Simulation summary

PET-OMat-S (machine-learned potential) gives Ru3TaSi2 (P4/mmm, no. 123) a bulk modulus K of 241 GPa.

HSE06 predicts that GaGeSb (P-3m1, no. 164) has a bulk modulus K of 56 GPa.

r2SCAN predicts that NiPtMo2 (Pmmm, no. 47) has a bulk modulus K of 273 GPa.

PBEsol gives AlSc3O6 (P-3m1, no. 164) a bulk modulus K of 176 GPa.

PBEsol predicts that ordered WSi0.5Ge1.5 (Amm2, no. 38) has a bulk modulus K of 201 GPa.

PET-MAD-S 1.6 (machine-learned potential) gives CsZnSb (P63/mmc) a bulk modulus K of 25 GPa.

HSE06 gives GaMo2C (P-6m2, no. 187) a bulk modulus K of 240 GPa.

PBEsol gives SnZnPb2Se4 (P2/m, no. 10) a bulk modulus K of 58 GPa.

PBEsol gives ordered Hg0.75Zn0.25Se0.75Te0.25 (R3m, no. 160) a bulk modulus K of 51 GPa.

PET-OMAD-S (machine-learned potential) gives lanthanum fluorosulfide (P4/nmm, no. 129) a bulk modulus K of 82 GPa.

PET-OMat-S (machine-learned potential) predicts that In5B2PSb6 (R3m) has a bulk modulus K of 46 GPa.

PBEsol gives YNi4Sn (Cmmm) a bulk modulus K of 151 GPa.

PBEsol gives Au4V3Nb5 (P1, no. 1) a bulk modulus K of 187 GPa.

PET-OMAD-S (machine-learned potential) gives Zr4AlC2As (P-6m2) a bulk modulus K of 133 GPa.

PET-MAD-S 1.6 (machine-learned potential) predicts that K2RbH2F (I4/mmm, no. 139) has a bulk modulus K of 19 GPa.

PET-OMat-S (machine-learned potential) gives PdIrSi (F-43m, no. 216) a bulk modulus K of 205 GPa.